Simulation summary

ωB97M-V//ωB97X-D3(BJ) gives gaseous InMe(NMe2)2 (name: bis(dimethylamido)(methyl)indium) a root-mean-square radius of the excess electron's orbital at the optimized anion geometry of 2.4 Å.
HISS gives Co on Ge's site in diamond-cubic Ge (Fd-3m) (net spin 0 μB at charge +1 and 1 μB at charge 0) (remark: may be a broken-symmetry spin state; one charge would lose its carrier to a band; this level is far from its measurements) a total mass-weighted distortion ΔQ (+1/0) of 1.03 amu^½ Å and a largest shift in atomic position between the relaxed +1 and 0 charge states of 0.03 Å.
rev-vdW-DF2 predicts that Ti(C2H4)(CH3)Cl2 adsorbed on an aluminum-terminated γ-TiAl(110) slab has a q_ads (Bader) of -2.36 e, a work function change upon adsorption at one adsorbate per 1.37 nm² of 0.05 eV and a highest adsorbate normal-mode frequency (harmonic approximation) of 3010 cm^-1.
r2SCAN+rVV10 gives isolated K atom on substrate-free 1H-MoSe2 single layer with two side-by-side through-thickness Se divacancies (adatom at its adsorption site, supercell with 77 sheet atoms) a top filled electronic level, measured from the vacuum level on the side where the atom sits of -4.48 eV and a bottom empty electronic level, measured from the vacuum level on the side where the atom sits of -4.01 eV.
PBEsol predicts that the band of the O-H stretch of OH bonded to two Zr (4 modes per cell) at the reacting site before the step O-H* + MoO2Cl2 → O-MoO2Cl* + HCl on hydroxylated m-ZrO2(-111) with 4.5 bridging OH/nm² (simulation cell of 1.3 nm²) (remark: not checked against measurements) has a per-cell infrared absorption intensity for light polarized normal to the surface of 25 km/mol.
RPBE//r2SCAN+rVV10 predicts that the removal of one surface atom as AlBr3(g) on AlN(0001) with every outermost Al singly capped (NH2:NH3 = 3:1), following NH2 → Br ligand exchange at 6.0 nm⁻² (cell area 1.00 nm²) (remark: not checked against measurements; a rebuilt layer, which a real surface needn't reach; an upper bound; the polar slab has an unscreened field) has an energy cost of removal at the easiest site found, with any ligands abstracted from the surface of 1.25 eV.
ωB97M-V/SMD//B3LYP-D4 gives the Sn-N bond-breaking reaction in wet etching of an oxidized tin nitride surface (modeled as the cluster Sn(OH)3-NHSn(OH)3) by aqueous HF2⁻ (3 additional explicit waters, etchant concentration 1 mol/L, via initial coordination of the entering group to the metal) (remark: this method missed its lab check; the change with temperature is unreliable; the metal has fewer neighbors than in many solids, so may react far more easily than its film; the metal may hold too few waters; ωB97M-V's barriers on metals are below measured ones; forms with a further bridge, which can be much lower, were left out) a Gibbs free energy of activation ΔG‡ at 80 °C for the greatest climb from the reactants or any previously reached minimum of 57.9 kJ mol⁻¹ and a log₁₀(k_TST/s⁻¹) per bond (80 °C, [etchant] = 1 M) of 4.3.
r2SCAN+rVV10 predicts that the etch step (*N)2(*NH)Si(NH2) + HF(g) + HF(g) → (*N)(*NH)SiF(NH2) + *NH + HF(g) (HF breaking the Si-N back bond (to *N), with a second HF as the proton's relay) on a-Si3N4 with 4.3 NH2/nm² and 4.3 NH/nm² (reaction site: Si, initial bonds to N: 1.71, 1.71, 1.81 and 1.85 Å, bond broken: 1.81 Å, cell area: 1.16 nm²) (remark: this method missed its lab check on barriers; a higher saddle may lie on the way; its edge-sharing tetrahedra may be unusually reactive; one patch of a glass that a learned potential made; one site of one small amorphous model; the surface is metastable, as it has a lower form) has a barrier height relative to the separated reactants of -0.32 eV and a backward activation energy E_a,b (adsorbed products as reference) of 1.49 eV.
r2SCAN gives B2 YRh (Pm-3m) (r2SCAN structure) a ballistic conductance per unit area across the (001) plane of 0.478 ×10¹⁵ S/m², a ballistic conductance per unit area across the (110) plane of 0.517 ×10¹⁵ S/m² and a ballistic conductance per unit area across the (111) plane of 0.534 ×10¹⁵ S/m².
HISS predicts that an interstitial O2 molecule in amorphous In-Ga-Zn oxide (In:Ga:Zn = 2:1:1) (at a site beside a void where it rests at charge 0 as a triplet O2 molecule, with O bonded to no metal, and O bonded to Zn at 2.49 Å, Fermi level at the conduction band minimum, against O2 gas) (remark: a learned potential made the glass; not checked against measurements, and a related check on crystals missed; without dispersion; one site in one model; includes a lasting rearrangement of the glass) has an energy of formation for charge state -2 of -0.11 eV.
r2SCAN-D4//PBE0-D3(BJ) predicts that the gas-phase reaction ZrCpCl3 → ZrCl3 + Cp (remark: not checked against measurements) has a reaction enthalpy for bond cleavage at 298 K of 395.2 kJ mol⁻¹.
ωB97X-D3(BJ) gives the reactant complex of the gas-phase reaction SiCl3(CH2CH2CH3) + Si(OCH3)(OSiH3)3 → Si(OSiH3)3(OSiCl2(CH2CH2CH3)) + CH3Cl (singlet; second reactant: a molecular model of a methoxy group; surface modeled: silica) a C–Cl separation for the bond created by the reaction of 3.58 Å and a Mayer bond order of the C–Cl bond formed in the reaction of 0.00.
r2SCAN gives an O atom (bonded to 2 In and 2 Zn; 3.97 Å from the defect) at an O vacancy (charge 0; the missing O was bonded to 1 Ga and 3 Zn; nearest metals Zn at 1.5 Å, Ga at 1.5 Å, Zn at 2.0 Å, Zn at 2.3 Å and Zn at 3.4 Å) in non-crystalline In–Ga–Zn oxide with [In]:[Ga]:[Zn] = 1:3:6 (remark: such values missed their lab check; a learned potential made the glass) an electric quadrupole coupling constant C_Q of the O-17 nucleus of -2.48 MHz and an asymmetry parameter of the nuclear quadrupole interaction of 0.71.
rev-vdW-DF2//r2SCAN+rVV10 gives the reaction H* + H* → H2(g) (recombinative desorption) at the two atoms of one dimer (Si-H and Si-H) on H-terminated Si(001)-(2×1) with one Ga atom in the nearest equivalent surface site not bonded to the reaction site (no H on Ga, 2.36 nm² surface cell) (remark: not checked against measurements) a ΔE to the non-interacting products (reaction energy) of 1.91 eV, an energy of reaction to the adsorbed products (desorption not included) of 1.85 eV and a product desorption energy of 0.06 eV.
transition-state theory on rev-vdW-DF2//r2SCAN+rVV10 predicts that the reaction HfCl4 → HfCl3* + Cl* on clean W(110) surface (cell footprint 1.13 nm², gas pressure set to 10 Pa) (remark: this method missed its lab check on sticking probabilities; other bonds change too; the product can fall back, so it assumes a further step that takes 1 s) has a lg(r_net / s⁻¹) per site, competing pathways excluded, T = 150 °C of -1.3, a lg(r_net / s⁻¹) per site, competing pathways excluded, T = 250 °C of -1.1, a lg(r_net / s⁻¹) per site, competing pathways excluded, T = 350 °C of -1.0 and a lg(r_net / s⁻¹) per site, competing pathways excluded, T = 450 °C of -0.9.
r2SCAN-D4//PBE0-D3(BJ) predicts that the gas-phase reaction HfCp(OiPr)3 → HfCp(OH)(OiPr)2 + propene (remark: not checked against measurements) has a single-step barrier height in enthalpy at 298 K of 241.1 kJ mol⁻¹.
r2SCAN+rVV10//ωB97M-V predicts that the gas-phase reaction Ni(EtCp)2 → NiH(EtCp) + cyclo[C(CHCH3)CHCHCHCH] (remark: the same calculation in ωB97M-V missed its lab check on main-group barriers; the saddle lies below the separated products; a bond opens before this saddle, over an unknown barrier) has an activation enthalpy of an individual reaction step at 298 K of 199.3 kJ mol⁻¹.
r2SCAN ΔSCF on r2SCAN+rVV10 geometries gives an N atom (in C5H9N2, which has no bond to the surface; bonded to 3 C; one of 2 alike) of reacted 1,3-dimethylimidazol-2-ylidene (turned into C5H9N2 (with H from the slab, with no bond to the surface)) on ruthenium (0001) bearing a complete H adlayer in the fcc positions (at a coverage of 0.99/nm²) (remark: its lab check passed, but had no case like this; other products may be lower; a charge-transfer final state, so the main line may lie higher) a BE(N 1s) relative to the Fermi edge with single-line experimental calibration of 401.90 eV.
PBEsol + Boltzmann transport with a constant mean free path gives Sn3PtBa (I4mm, no. 107) (relaxed using the r2SCAN functional) (remark: the same calculation in r2SCAN missed its lab check) an apparent carrier concentration from the magnitude of the mean Hall coefficient at 295 K of 2.15 ×10²² cm⁻³ and a Hall mobility μ_H at 295 K per nanometer of mean free path of 1.38 cm²/Vs.
B3LYP-D4/C-PCM with no outer waters predicts that aqueous [Co(C3H5O3)(H2O)5]⁺ (octahedral, quartet, ligand bound by 1 carboxyl O, protonated at alcohol O; ligand, in any protonation state: L-lactate) has a Co–O(carboxyl) bond length of 2.073 Å, a minimum Co–O(H2O) bond distance of 2.114 Å and a greatest cobalt–oxygen bond length to an aqua ligand of 2.143 Å.
r2SCAN predicts that a Ga atom (bonded to 4 O; 3.96 Å from the defect) at an O vacancy (charge +2; the missing O was bonded to 2 In, 1 Ga and 1 Zn; nearest metals Zn at 2.2 Å, In at 2.5 Å, In at 2.6 Å, Ga at 3.0 Å and Ga at 3.3 Å) in amorphous InGaZnO4 with a low mass density of 5.53 g cm⁻³ (remark: not checked against measurements; a learned potential made the glass; includes a lasting rearrangement of the glass; without the cell's charged background, about 0.2 eV higher per unit of positive charge; with the core hole its sign may differ) has an initial-state Ga 1s core-level binding energy shift relative to the Ga average in the defect-free film of 0.24 eV and a change in the atom's initial-state Ga 1s binding energy on introducing the defect of 0.03 eV.
transition-state theory on rev-vdW-DF2//r2SCAN+rVV10 gives the reaction Ru(tmm)(CO)3 → Ru(tmm)(CO)2* + CO* (Ru(tmm)(CO)3 = tricarbonyl(trimethylenemethane)ruthenium) at a full inhibitor layer of aniline (bound by aniline → C6H6N* + ½ H2; 2.6 per nm²) on clean Mo(110) surface (cell footprint 1.54 nm², gas pressure set to 10 Pa) (remark: not checked against measurements; from a constrained structure, not a true saddle; the inhibitors move aside, over an unknown barrier; the product can fall back, so it assumes a further step that takes 1 s; the top may be a constrained point on the way into the layer; with estimated vibrations) a lg(r_net / s⁻¹) per site, competing pathways excluded, T = 150 °C of -14.2, a lg(r_net / s⁻¹) per site, competing pathways excluded, T = 250 °C of -14.4 and a lg(r_net / s⁻¹) per site, competing pathways excluded, T = 350 °C of -14.6.
B2GP-PLYP-D3(BJ)//ωB97X-D3(BJ) predicts that the gas-phase ion-pair formation e⁻ + SiCl3(dmae) → SiCl2(dmae)⁺ + Cl⁻ + e⁻ (dmae: 2-dimethylaminoethoxo) (remark: not checked against measurements) has an E_th (thermochemical, 0 K) of 5.69 eV.
transition-state theory on r2SCAN+rVV10 gives the reaction Si-H + CH3OH → Si-OCH3 + H2 of one molecule with one Si-H bond in amorphous silicon nitride with 20 at.% incorporated H (SiN:H, simulated as Si44N62H26) (at one typical bond of length 1.47 Å, where the Si under attack is bound to H at 1.47 Å and three N at 1.69, 1.70 and 1.71 Å, and the departing H to 1 Si) (remark: not checked against measurements; the glass is a bond-switching model; may be several orders of magnitude too high; no tunnelling or back reaction) a common logarithm of the rate constant in s⁻¹ at T = 25 °C, given a molecule neighboring the bond of -32.9 and a log10 of the number of reactions per bond per second at 25 °C when equilibrated with the gas at 1 bar of -32.9.